Calculated properties

According to r2SCAN+U+rVV10, ZnMn2TeO6 (space group R3) has a shear modulus of 51 GPa and a Young's modulus of 137 GPa.
According to r2SCAN, Co₂NdCa (space group R3m) has a density of 5.00 g/cm³ and a states at Fermi level of 0.47 per eV per atom.
According to r2SCAN+U, VSiO₃ (space group R-3) has a volume of 9 Å³ per atom.
According to r2SCAN, AlB₈ (space group C2/m) has a formation energy of 0.0 eV per atom.
At the r2SCAN+rVV10 level, NbSc₂LaS₆ (space group C2/m) shows a density of 4.10 g/cm³, an energy above competing phases of 104 meV/atom, a cohesive energy of 5.80 eV/atom and a states at Fermi level of 0.17 per eV per atom.
According to r2SCAN, Mo₂SrO₆ (space group P-1) has a volume of 13 Å³ per atom.
At the r2SCAN level, Hf9Zr5Ge2O32 (space group P-42m) shows a density of 8.58 g/cm³, an energy above competing phases of 27 meV/atom and a cohesive energy of 7.35 eV/atom.
At the r2SCAN level, SrCsBr₃ (space group Pnma) shows a bulk modulus of 18 GPa.
At the r2SCAN+rVV10 level, GeWTe₃ (space group Pnma) shows a density of 7.81 g/cm³, an energy above competing phases of 106 meV/atom, a cohesive energy of 3.98 eV/atom and a states at Fermi level of 0.23 per eV per atom.
According to r2SCAN+rVV10, NbY₂S₅ (space group C2/c) has a volume of 21 Å³ per atom.
According to r2SCAN, Hf₂ZnCaN₄ (space group P2/m) has a density of 8.55 g/cm³, an energy above competing phases of 17 meV/atom and a cohesive energy of 5.91 eV/atom.
At the r2SCAN level, Sc2NbO5 (space group P21/c) shows a formation energy of -3.4 eV per atom.
According to PET-OMat, harmonic, on a structure that the potential relaxed and DFT didn't, ZrPd₂CoO₆ (space group C2/m) has a lowest optical phonon at Γ (negative if imaginary) by a learned potential of 65 cm⁻¹, a highest phonon at Γ without the LO shift by a learned potential of 732 cm⁻¹, a lowest phonon among the waves that double the cell (negative if imaginary) by a learned potential of 39 cm⁻¹, a most imaginary phonon (negative, or 0 if there is none) by a learned potential of 0 cm⁻¹, a top of the phonon spectrum by a learned potential of 757 cm⁻¹ and a mean phonon frequency by a learned potential of 338 cm⁻¹.
According to r2SCAN, Sn₄Ni₃Co (space group P-3m1) has a volume of 17 Å³ per atom.
According to HSE06 fit to orders, VCuNaF₇ (space group C2/c) (transition: Néel) has a mean-field Néel temperature by the fit to orders in HSE06 of 53 K, a Curie-Weiss temperature by the fit to orders in HSE06 of -38 K, a magnon bandwidth by the fit to orders in HSE06 of 29 meV and a magnon speed by the fit to orders in HSE06 of 3.2 km/s.
At the r2SCAN+rVV10 level, SbTe3 (space group Im-3m) shows a density of 6.68 g/cm³, an energy above competing phases of 123 meV/atom, a cohesive energy of 2.53 eV/atom and a states at Fermi level of 0.53 per eV per atom.
At the r2SCAN+rVV10 level, SnZn₂Co (space group P4₂/mnm) shows a formation energy of 0.1 eV per atom.
At the r2SCAN level, the (301) surface of FeNi2Ge2As (space group Pnma) shows a work function of 4.9 eV.
At the r2SCAN+U level, CoCO3 (space group R-3c) shows a net magnetic moment of 0.0 μB per atom.
At the r2SCAN level, Mo₂TaC₂ (space group R-3m) shows a shear modulus of 113.3 GPa and a Young's modulus of 302 GPa.
At the r2SCAN level, BeMnHfSc (space group F-43m) shows a density of 6.98 g/cm³, an energy above competing phases of 210 meV/atom, a cohesive energy of 4.29 eV/atom and a states at Fermi level of 0.87 per eV per atom.
According to PBEsol against the same structure relaxed again, PtY (space group Cmcm) (compare: structure) has an energy in PBEsol above the lower structure in its try's report of 12 meV per atom.
At the r2SCAN level, Y₈O₁₁ (space group P2₁2₁2₁) (no spin) shows a density of 4.91 g/cm³ and a cohesive energy of 7.09 eV/atom.
At the r2SCAN+rVV10 level, the (100) surface of CuFe2HfC2O4F12 (space group C2/c) shows a surface energy of 0.4 J/m².